Calculated properties

Hf2TiRuN4 [P2/m] was studied in r²SCAN, where its density ρ equals 10.90 g/cm^3, its mean NN distance equals 2.179 angstrom, its cell length a equals 5.202 angstrom, its length of lattice vector b equals 3.198 angstrom, its lattice parameter c equals 5.487 angstrom and its lattice angle β of the conventional cell equals 110.3 °.
rhombohedral Pt3C [R-3c] was studied in r²SCAN, where its density ρ equals 18.39 g/cm^3, its mean NN distance equals 2.104 angstrom, its cell length a equals 5.193 angstrom, its lattice parameter c equals 13.85 angstrom and its mean distance d_avg of the 2 nearest atoms from the Pt site equals 2.104 angstrom.
Al4NP3 [P3m1] was studied in r²SCAN, where its density ρ equals 2.503 g/cm^3, its mean NN distance equals 2.182 angstrom, its cell length a equals 3.688 angstrom, its lattice parameter c equals 12.10 angstrom and its average Al-site bond length (first coordination sphere) equals 2.256 angstrom.
rhombohedral Ba2AuAs [R-3m] was studied in r²SCAN, where its density ρ equals 5.983 g/cm^3, its mean NN distance equals 3.313 angstrom, its cell length a equals 4.814 angstrom, its lattice parameter c equals 22.67 angstrom and its mean distance d_avg of the 6 nearest atoms from the As site equals 3.263 angstrom.